Computed values

We ran PBEsol ΔSCF on HSE06 geometries on an O atom (bonded to 2 Al at 1.73 to 1.83 Å and 1 Hf at 2.15 Å; 0.6 Å into the amorphous Al2O3 from the interface) in a stack of o-HfO2(100) on a-Al2O3 (remark: atoms' shifts narrowly missed their lab check; one small model of the interface; the band offset between the layers probably has the wrong sign) and found that its O 1s core-level shift relative to the mean binding energy inside orthorhombic HfO2 is 0.07 eV, its initial-state part of the O 1s shift (relative to the mean line inside the orthorhombic HfO2) is -0.58 eV and its final-state (screening) part of the O 1s shift (relative to the mean line inside the orthorhombic HfO2) is 0.65 eV.
We ran r²SCAN+rVV10 on a loss peak (mostly the Si-H stretch of SiH bonded to three Si) in the infrared difference spectrum (after less before, reacting groups only, field normal to the surface, 20 cm-1 line width) of the step Cl* + H* → HCl(g) (at two bonded surface atoms (Ge-Cl and Ge-H)) on otherwise hydrogen-covered silicon (110) face (1.3 nm² cell) (remark: the product may have lower forms) and found that its harmonic frequency ω is 2181 cm^-1.
When the gas-phase dissociation TaO(OMe)3⁻ → TaO(OMe)2⁻ + OCH3 is calculated with ωB97M-V//ωB97X-D3(BJ) (remark: not checked against measurements; the ion is at best metastable), the D(0 K) is 3.65 eV.
When Cl_Mo in Mo3Si(110) (Si-terminated, site depth 0.6 Å) (Cl relaxes off the site) is calculated with BEEF-vdW on rescaled rev-vdW-DF2 geometries (remark: the same calculation in rev-vdW-DF2 missed its lab check on pure metals; metastable, as the impurity lies lower away from the site), the substitutional formation energy E_f (μ_Cl from gaseous HCl minus 1/2 H2, μ_Mo from bulk solid Mo) is 1.50 eV and the impurity segregation energy, E(this site) − E(same site type 4.1 Å deep) is -3.07 eV.
We ran r²SCAN + transition-state theory with r²SCAN vibrations on an adatom of aluminum on the C15 Al2Lu(100) surface that ends in a plane of lutetium (ideal cut, lowest-energy termination) (remark: this method missed its lab check on pure metals' adatoms; uses lower magnetic states in which it wasn't relaxed; this ideal face wouldn't be stable in equilibrium) and found that its log10 defect diff. coeff. (cm²/s) at 300 °C (faster of two orthogonal in-plane axes) is -9.4.
When the F–vacancy complex (F_N–V_Ga) in wurtzite gallium nitride (P6_3mc) (charge -1, atom: F with 3 Ga at 2.06 to 2.09 Å, part of the defect) is calculated with r²SCAN ΔSCF (remark: such values missed their lab check, which had only other elements), the F 1s XPS chemical shift vs. F on the N site (q = +2) is -1.18 eV, the initial-state F 1s binding-energy shift with respect to the F_N defect with charge +2 is -1.42 eV and the final-state screening term in ΔE_B(F 1s) relative to F_N(q = +2) is 0.24 eV.
We ran r²SCAN on gold at the Σ9 (114)[1-10] symmetric tilt grain boundary in bcc molybdenum (most stable site, one solute atom per 0.84 nm²) and found that its distance from the Au solute to the nearest Mo atom is 2.78 Å, its Bader charge of solute Au is -0.85 e and its site volume of the Au solute from Voronoi tessellation is 19.9 Å3.
When the gas-phase dissociative electron attachment e⁻ + CClI → CI⁻ + Cl is calculated with B2GP-PLYP-D3(BJ)//ωB97X-D3(BJ) (remark: not checked against measurements), the thermodynamic energy threshold E_thr at 0 K is 1.61 eV.
When clean c-TaN(100) substrate, distorted, after HF adsorption (coverage 0.65 per nm², reacted: split into F (on Ta) and H (on Ta), 1 F-H bond opened) is calculated with r²SCAN+rVV10 (remark: this method missed its lab check; the thin slab distorts; the surface is metastable, as it has a lower form), the adsorption energy of the reacted state relative to the gas-phase molecule (negative if exothermic) is -2.85 eV.
We ran HSE06 at r²SCAN's lattice on the Cl–N complex (Cl_O–N_O) in corundum (alumina) (charge 0, C1 symmetry, local vibrational mode: the only one) (remark: its lab check passed, but had no case like this) and found that its harmonic frequency ω is 929 cm^-1.
When an adlayer of OH on Al/Rh-terminated RhAl(110) (1.01 nm² cell) is calculated with optB88-vdW//rev-vdW-DF2 (remark: not checked against measurements; lies above a mixture of thinner and denser layers in rev-vdW-DF2), the mean energy of formation per adsorbate from H2O(g) and H2(g) at 5.9 per nm² is -0.80 eV and the mean energy of formation per adsorbate from H2O(g) and H2(g) at 7.9 per nm² is -0.80 eV.
When an In atom (bonded to 6 O; 3.53 Å from the defect) at an O vacancy holding one H (charge +1; as H on metal; the missing O was bonded to 1 In, 1 Ga and 2 Zn; nearest metals Ga at 1.9 Å, Zn at 2.4 Å, Zn at 2.5 Å, In at 2.8 Å and Ga at 3.3 Å) in amorphous InGaZnO4 (cooled at 270 K/ps) is calculated with r²SCAN (remark: such values missed their lab check, which had only other elements; a learned potential made the glass), the quadrupole coupling constant C_Q of ¹¹⁵In is 181 MHz and the quadrupolar asymmetry is 0.85.
We ran CCSD(T) with measured sublimation enthalpies on the reaction Ru(CH3)Cp(CO)2(g) + 6 HCOOH(g) → Ru(s) + 14 CO(g) + 10 H2(g) and found that its reaction enthalpy ΔH at T = 298 K is 9.28 eV.
When Gd-doped rocksalt Ga0.75Sc0.25N with 16.7% of the cation sites substituted (stress-free, one quasi-random Ga28Sc12Gd8N48 cell) is calculated with PBEsol (remark: the same calculation in r2SCAN+rVV10 missed its lab check), the relative energy with respect to the wurtzite phase is 280.0 meV per formula unit.
We ran harmonic transition-state theory on rev-vdW-DF2 on AlH(CH3)2F* + IrF5* -> Al(CH3)2F* + IrHF5* on Al/Ir-terminated IrAl (110) (remark: this method missed its lab check on barriers; a lower minimum than the products' lies just after the saddle; only an estimate, as no saddle converged) and found that its log10 of the reverse rate constant in s⁻¹ at 300 °C, per site at unit coverages is 13.1.
We ran RPBE//rev-vdW-DF2 on the reaction CHCHCHCHC* → CHCCHCHC* + H* on Al-terminated θ-CuAl2(001) (remark: not checked against measurements) and found that its surface reaction energy ΔE, each adsorbate in its own cell is -0.18 eV.
When a C atom (bonded to 3 H and O) of intact adsorbed MeOH on hydroxylated monoclinic ZrO2(-111), with 4.5 bridging OH per nm² (coverage 0.75 per nm²) is calculated with HSE06 ΔSCF on r²SCAN+rVV10 geometries (remark: not checked against measurements; a bond of the surface opens), the BE(C 1s) − BE(1s of C bonded to 3 H and O in gaseous MeOH) is -1.23 eV.
When rock-salt titanium nitride is calculated with RPBE + Boltzmann transport (remark: the same calculation in r2SCAN missed its lab check; the mean free path is too short for Boltzmann transport to be reliable), the λ_mfp at 295 K, from ρλ/ρ_e-ph is 3.40 nm and the current-weighted mean electron scattering length λ_mfp at 295 K is 3.53 nm.
We ran r²SCAN+rVV10 on the reaction Hf(NO3)4 → HfN4O12* (with its ring open) at a full inhibitor layer of acetylacetone (enol) (bound by Hacac → C5H7O2* + ½ H2; 2.7 per nm²) on bare copper(111) (1.48 nm² cell) (remark: not checked against measurements; the inhibitors move aside, over an unknown barrier) and found that its apparent activation energy relative to the separated reactants is -1.76 eV, its activation barrier relative to the adsorbed state is 0.11 eV and its reaction energy before product desorption, relative to the separated reactants is -3.48 eV.
When the gas-phase ligand exchange Ir(MeCp)(chd) + AlCl3 → Ir(chd)Cl + Al(MeCp)Cl2 (chd: 1,3-cyclohexadiene) is calculated with PW6B95-D3(BJ)//ωB97X-D3(BJ) (remark: not checked against measurements), the enthalpy of reaction at 298 K is 139.4 kJ mol⁻¹.
We ran PBE0-D3(BJ)//ωB97X-D3(BJ) on the gas-phase dissociative ionization e⁻ + TaOCl → TaO + Cl⁺ + 2 e⁻ (remark: not checked against measurements; a ground state's spin is unsure; lacks the spin-orbit correction) and found that its thermodynamic energy threshold E_thr at 0 K is 17.61 eV.
We ran r²SCAN on Sn on In's site with added H near the interface of amorphous Al2O3 on amorphous In3GaZn2O8 (2.4 Å into the amorphous In3GaZn2O8 from interface 1) (remark: one site in one model; shallow levels aren't counted) and found that its most stable charge state over the full E_F range of the a-In3GaZn2O8 bandgap is 2 e.
When an O atom (bonded to 2 In and 2 Ga; to 1 In and 2 Ga without the defect; 2.53 Å from the defect) at interstitial H (charge -1; as H on metal; nearest metals In at 1.8 Å, Ga at 2.3 Å, Ga at 2.9 Å, In at 3.0 Å and Ga at 3.2 Å) in amorphous indium-gallium oxide (1:1 In:Ga) is calculated with r²SCAN (remark: not checked against measurements; a learned potential made the glass; usually not the lowest form at this charge; without the cell's charged background, about 0.2 eV higher per unit of positive charge; with the core hole its sign may differ), the initial-state chemical shift of the O 1s binding energy from its mean in the defect-free film is -0.24 eV and the O 1s binding energy shift without final-state effects, relative to the same atom in the absence of the defect is -0.12 eV.
When NH2NH adsorbed on Rh(111) precovered with 4.0 Cl per nm² (1.01 nm² cell) is calculated with RPBE//rev-vdW-DF2 (remark: the same calculation in rev-vdW-DF2 missed its lab check on clean surfaces), the formation energy w.r.t. NH3(g) + H2(g) is 1.70 eV and the adsorption energy difference from the bare surface (positive if weaker) is 0.20 eV.
We ran ωB97X-D3(BJ) on gaseous CH2FO⁻ (singlet, anion of: fluoromethoxy radical) and found that its Hirshfeld atomic charge of F is -0.37 e, its Hirshfeld charge of the CH2 group is -0.12 e and its Hirshfeld atomic charge of O is -0.52 e.
When the activated complex through which TiF4 and SiH(CH3)3 exchange ligands in the gas phase to form TiHF3 and SiF(CH3)3 (singlet path) is calculated with ωB97X-D3(BJ), the breaking Ti–F bond length is 1.96 Å, the Mayer bond order of the breaking Ti–F bond is 0.46, the breaking Si–H bond length is 1.73 Å, the Mayer bond order of the breaking Si–H bond is 0.38, the length of the forming Ti–H bond is 1.76 Å and the MBO(Ti···H) for the bond being formed is 0.57.
We ran r²SCAN on an In atom (bonded to 5 O; 2.93 Å from the defect) at interstitial H (charge -1; as a hydroxyl; nearest metals In at 2.6 Å, In at 2.7 Å, In at 2.9 Å, In at 2.9 Å and Ga at 3.2 Å) in In-Ga-Zn oxide (amorphous, 3:2:1 metal atomic ratio) (remark: not checked against measurements; a learned potential made the glass; it may ionize in a larger cell; metals trap two of the electrons, and in HSE06 such forms are almost never as stable as charge +1; without the cell's charged background, about 0.2 eV higher per unit of positive charge; with the core hole its sign may differ) and found that its initial-state chemical shift of the In 1s binding energy from its mean in the defect-free film is 0.43 eV and its In 1s binding energy shift without final-state effects, relative to the same atom in the absence of the defect is 0.09 eV.
When single Co adatom on a free-standing pristine 1H-MoSe2 monolayer is calculated with r²SCAN+rVV10 (remark: this method missed its lab check), the E_ads at the most favorable site, referenced to the isolated atom, positive for binding is 2.00 eV, the saddle-point energy for permeation relative to the free atom is -1.19 eV, the energy at the most stable site relative to bulk Co is 2.89 eV and the energy at the through-sheet saddle point with respect to bulk cobalt is 3.70 eV.
When interstitial Ta in monoclinic HfO2 (P21/c) (with the pure elements as reservoirs) is calculated with HSE06 (remark: a lower state may be missing; an unsure finite-size correction; a hybrid suits this metal reservoir poorly; not checked against measurements), the charge-state +5 formation energy (E_F at the VB maximum) is -10.56 eV.
When a Si atom (bonded to 3 O at 1.63 to 1.65 Å and 1 Si at 2.40 Å; 1.5 Å from the defect's centre; 1.3 Å into the amorphous SiO2 from the interface) at an O vacancy (charge 0; 2.7 Å into the amorphous SiO2 from the interface) in a stack of structural model 3 of SiO2 on (001)-oriented Si is calculated with r²SCAN ΔSCF on HSE06 geometries (remark: atoms' shifts narrowly missed their lab check; one small model of the interface; the frozen core made Si's shifts 12% too large in test molecules), the Si 2p core-level shift relative to the same atom in the defect-free structure is -0.69 eV.
When single In atom on freestanding 1H-phase MoSe2 monolayer with both Se atoms removed from each of two neighbouring columns (at the transition state for passing through) is calculated with r²SCAN+rVV10, the distance from the sheet's mid-plane is 0.00 Å, the Bader partial charge of indium is 0.49 e, the m_Hirshfeld(In) is 0.06 μB, the M_tot is 1 μB, the minimum In–Mo separation is 2.50 Å and the sheet deformation energy is 1.03 eV.
When one triplet O2 molecule in amorphous SiO2 with one OH group to six Si (modelled as Si36O75H6) (at one cell's bottleneck, centred 2.37 Å from the nearest atom of the undisturbed glass, closest contact O to O 2.64 Å, at the transition state) is calculated with r²SCAN+rVV10 (remark: the glass is a bond-switching model; the search can miss sites where the gas takes an electron or reacts), the harmonic wavenumber ν̃ of the highest-frequency guest mode in a rigid glass matrix is 1620 cm^-1, the ω_harm of the guest (2nd highest mode, fixed host) is 230 cm^-1, the 3rd largest harmonic wavenumber of the guest species with the host immobilized is 180 cm^-1, the 4th highest harmonic frequency of the guest (host atoms fixed) is 120 cm^-1 and the 5th highest harmonic frequency of the guest (host atoms fixed) is 100 cm^-1.